Computed values

crystal	case	theory	remark	molecular adsorption energy (negative if bound) [eV]
clean ruthenium (0001) surface	bis(ethylcyclopentadienyl)ruthenium adsorbed on a full inhibitor layer of butylamine (bound by BuNH2 → C4H10N* + ½ H2; 2.5 per nm²), less one molecule per cell,, 1.57 nm² supercell	optB88-vdW//r²SCAN+rVV10	not checked against measurements	-1.21
amorphous SiO2 with 4.1 OH/nm²	RuO4 adsorbed on a full inhibitor layer of HCOOH (bound by HCOOH + OH* → CHO2* + H2O; 4.1 per nm²), less one molecule per cell,, 1.45 nm² supercell	HSE06-D3(BJ)//r²SCAN+rVV10	not checked against measurements; one patch of a glass that a learned potential made; the slab has a lower form	-0.71
a-Si3N4 with 4.3 NH2/nm² and 4.3 NH/nm²	HfCl4 adsorbed on a full inhibitor layer of HCOOH (bound by HCOOH + NH2* → CHO2* + NH3; 4.3 per nm²), 1.16 nm² supercell	HSE06-D3(BJ)//r²SCAN+rVV10	not checked against measurements; one patch of a glass that a learned potential made; the slab has a lower form	-1.67
amorphous HfO2 with 6.7 OH per nm²	HfCl4 adsorbed on a full inhibitor layer of iodoethane (bound by EtI → C2H5* + I*; 1.7 per nm²), 1.19 nm² cell	ωB97M-V//r²SCAN+rVV10	not checked against measurements; includes a rearrangement of the surface; one patch of a glass that a learned potential made	-1.90